Q: What does DFT (LDA) give for Mn2RuGa3 [P4/mmm] (remark: doubtful: it includes the strain energy of another functional's geometry)?
A: The heat of formation is 0.00 eV per atom.

Task: estimate the DFT (LDA) result for Sc9In2GaN3 [P-3m1].
Answer: mean density of states in a window of roughly ±0.4 eV centred on EF 0.459 states/eV per atom

Q: What does DFT-PBEsol give for monoclinic Mo2WRu4Co [C2/m]?
A: The mean atomic volume is 13.7 Å3/atom.

Q: What does OFR2 give for trigonal Sr3NbFe2S9 [P-3m1]?
A: The mean density of states in a window of roughly ±0.4 eV centred on EF is 0.520 states/eV per atom, the spin polarization P close to the Fermi level is -34.56 % and the largest local magnetic moment (spin contribution) is 2.787 μ_B.

Task: estimate the DFT-PBEsol result for Co5Pd3 [R3m] (at 10 GPa).
Answer: calculated band gap 0.00 eV

Task: estimate the hybrid DFT (HSE06) result for orthorhombic CsY2Br7 [Cmmm].
Answer: mass density 3.958 g/cc, nearest-neighbor distance averaged over all atoms 2.953 angstrom, a-axis length 8.951 angstrom, b-axis lattice constant 14.57 angstrom, cell length c 5.599 angstrom and mean radius of the first coordination shell around the bromine site 3.114 angstrom

Q: What does PET-OMat-S+D3(BJ) (machine-learned potential) give for tetragonal Sc4In3N7 [I4/mmm] (I4/mmm chemical order, 57% hetero-pairs)?
A: The Voigt–Reuss–Hill shear modulus is 121.5 GPa, the isotropic Young's modulus in the Voigt–Reuss–Hill (VRH) scheme is 299.4 GPa, the relative energy vs. I4mm ordering is 15.67 meV/atom, the isotropic Poisson ratio (VRH) is 0.232, the longitudinal sound velocity vl (polycrystalline) is 7.495 km/s and the transverse acoustic velocity vT in polycrystalline form is 4.425 km/s.

Task: estimate the evGW@r2SCAN result for rhombohedral Ag2TiCl6 [R-3] (lattice fixed to that of Ag2ZrCl6).
Answer: calculated band gap 4.42 eV